DFT results

| crystal | symmetry | case | functional | remark | result |
|---|---|---|---|---|---|
| polar o-HfO2(001) (space group Pca2_1) between TaN(001) electrodes in short circuit | - | film of 8 cation layers, rocksalt TaN strained to the film lattice, monodomain with sharp interfaces, P relative to cubic fluorite, layers numbered from one interface to the other in the direction of P | r2SCAN+rVV10 | not checked against measurements; the electrode is strained by up to 6.4%; an electrode reconstructed | plane-resolved DOS at E = E_F in cation plane no. 7 0.0068 per eV per cation; plane-resolved DOS at E = E_F in cation plane no. 8 0.084 per eV per cation |
| amorphous mixed oxide of indium, gallium and zinc in the atomic proportions 1:2:1 | - | O atom (of those within 4 Å) whose 1s level changes most at an O vacancy (charge +2) | r2SCAN with a full core hole | such values missed their lab check; a learned potential made the glass; some sites include a lasting rearrangement of the glass | shift in the centre of gravity of the O K-edge absorption with respect to the same atom in the absence of the defect, mean across 16 sites -0.07 eV; lowest value over 16 sites of the oxygen K-edge X-ray absorption centroid shift, referenced to the same atom without the defect -0.61 eV; O K-edge XANES centroid shift vs. the same atom without the defect (max of 16 sites) 0.83 eV; site-to-site variation in the centroid shift of the oxygen K-edge absorption spectrum (1σ, 16 sites) 0.35 eV |
| bulk HfF4 | C2/c | etch reaction HfF4(s) + Hacac(g) → HfF3(acac)(g) + HF(g) | ωB97M-V//r2SCAN+rVV10 | only r2SCAN+rVV10 has a lab check's verdict | energy of the overall reaction per atom removed 2.39 eV |
| amorphous InGaZnO4 (a-InGaZnO4) | - | In atom (neighbours O at 2.14, 2.17, 2.18, 2.18, 2.19 and 2.29 Å; nearest metal In at 3.22 Å; 3.72 Å from the defect) at interstitial H (charge 0; as H on metal; nearest metals Zn at 1.9 Å, In at 2.7 Å, Ga at 2.9 Å, Ga at 3.2 Å and In at 3.2 Å) | LAK on r2SCAN geometries | a learned potential made the glass; the structure isn't a minimum in HSE06; the isotropic part lacks core polarization; this form is never the stable one in HSE06 | ¹¹⁵In hyperfine tensor average (A_xx + A_yy + A_zz)/3 -25.9 MHz; smallest-magnitude principal value of the ¹¹⁵In hyperfine tensor -25.4 MHz; A_mid(¹¹⁵In) (hyperfine principal value of intermediate magnitude) -26.0 MHz; ¹¹⁵In A-tensor principal value (largest by absolute value) -26.2 MHz |
| Ru2Al3 | I4/mmm, No. 139 | Al-rich by 0.2 at.% | PBEsol + transition-state theory with r2SCAN vibrations | the same calculation in r2SCAN missed its lab check on diffusion in compounds; a lower path may exist; uses lower magnetic states in which it wasn't relaxed | local Arrhenius slope −k_B ∂ln D/∂(1/T) at 300 °C for net-transport, non-tracer D of whole formula units along c 4.97 eV; common logarithm of the c-axis net-transport diffusivity (not the tracer value) of whole formula units in cm²/s at 100 °C -66.6; common logarithm of the c-axis net-transport diffusivity (not the tracer value) of whole formula units in cm²/s at 300 °C -43.2; common logarithm of the c-axis net-transport diffusivity (not the tracer value) of whole formula units in cm²/s at 400 °C -36.7 |
| 4H-SiC | P63mc | As on C's site, 4H polytype, hexagonal (h) C site, charge +1 | PBEsol (partly with r2SCAN force constants) + T-matrix | not checked against measurements; the defect's scattering is probably a little low; a weak resonance can come from the cell's size | frequency of resonant phonon scattering 5.0 THz |
| gaseous GaMe2(OiPr) | - | - | PBE0-D3(BJ) | - | central-atom-to-ligand Ga-C distance 1.953 Å; central-atom-to-ligand Ga-O distance 1.792 Å; intrinsic atomic orbital partial charge on the central gallium 1.03 e; Bader partial charge on the Ga centre 1.47 e |
| amorphous SiO2 surface bearing 4.1 OH groups per nm² | - | tetrakis(dimethylamido)hafnium adsorbed on a full inhibitor layer of butylphosphonic acid (bound by BuPO3H2 + OH* → PC4H10O3* + H2O; 3.4 per nm²), surface cell area 1.45 nm², p = 10 Pa | transition-state theory on rev-vdW-DF2//r2SCAN+rVV10 | not checked against measurements; one patch of a glass that a learned potential made; the slab has a lower form; with estimated vibrations | log10 of the equilibrium fractional coverage by the intact molecule at 250 °C, ignoring reactions -10.3 |
| the second transition state in the aqueous cleavage of the Si-O bond of SiF3-OSi(NH2)3 (a cluster model of silicon oxynitride) by water | - | 3 further explicit waters, in pure water, associative path; at this point: 2 H transfers | ωB97M-V/SMD//B3LYP-D4 | - | WBI of the Si–O bond to the leaving group 0.69; charge of the central Si in Knizia's intrinsic atomic orbital scheme 2.02 e; partial charge on the leaving oxygen from intrinsic atomic orbital analysis -1.01 e |
| gaseous SiH2(OEt)⁻ | - | singlet, anion of: ethoxodihydridosilicon | ωB97X-D3(BJ) | - | Hirshfeld charge q(Si) -0.27 e; Hirshfeld charge per terminal H on the central Si atom -0.17 e; Hirshfeld charge on the ethoxy ligand -0.38 e |
| CCCHCO adsorbed on W(110) | - | - | rev-vdW-DF2 | - | net QTAIM charge on the adsorbate -2.34 e; ΔΦ (after minus before adsorption) at one adsorbate per 1.14 nm² 0.03 eV; highest adsorbate normal-mode frequency (harmonic approximation) 3038 cm-1 |
| V_O + 2 H near the a-HfO2/a-InGa3Zn2O8 interface | - | 5.8 Å from interface 1 on the amorphous HfO2 side | hybrid DFT (HSE06) | one site in one model; the passivant doesn't stay bonded at the defect; this method missed its lab check | 177Hf isotropic hyperfine interaction at the main spin-bearing atom, charge state +3 184.6 MHz |
| CuAu-ordered GaAlAs2 | P-4m2 | Rh on Ga's site, an ordered alloy | hybrid DFT (HSE06) | - | luminescence band width at room temperature for capture of an electron by the defect with charge 0 0.23 eV |
| α-GeTe | R3m, No. 160 | Ni on the Ge site | r2SCAN+rVV10 with HSE06 band edges | spin-orbit coupling matters here, and is left out; a charge may not be stable; less sure for a partly filled d or f shell; this method missed its lab check | (0/-2) CTL above the VBM 0.20 eV; (0/-2) CTL below the CBM 0.52 eV |
| amorphous mixed oxide of indium, gallium and zinc in the atomic proportions 3:1:2 | - | O atom (bonded to 1 In, 1 Ga and 1 Zn; 2.55 Å from the defect) at an O vacancy (charge +2; the missing O was bonded to 3 In and 1 Zn; nearest metals In at 2.4 Å, In at 2.4 Å, In at 2.4 Å, Zn at 2.9 Å and In at 3.2 Å) | DFT (r2SCAN) | not checked against measurements; a learned potential made the glass; without the cell's charged background, about 0.2 eV higher per unit of positive charge; with the core hole its sign may differ | O 1s binding energy shift without final-state effects, relative to the O average in the defect-free film 0.23 eV; initial-state chemical shift of the O 1s XPS binding energy from the same atom's defect-free value 0.21 eV |
| Pca2_1 ZrO2:Sn with 3.12% Sn on the cation sublattice and 3.12% uncompensated O vacancies on the O sublattice | - | stress-free, one Zr31SnO62 SQS, monodomain, 1 = long axis, 3 = polarization direction with fluorite as the nonpolar reference | DFT (PBEsol) | not checked against measurements | piezoelectric coefficient d33 -3.0 pm/V; piezoelectric coefficient d31 -2.6 pm/V; piezoelectric coefficient d32 -4.2 pm/V; piezoelectric coefficient d15 -4.5 pm/V; piezoelectric coefficient d24 10.0 pm/V; effective thin-film piezoelectric constant d33,f, clamped in plane, along c -5.28 pm/V |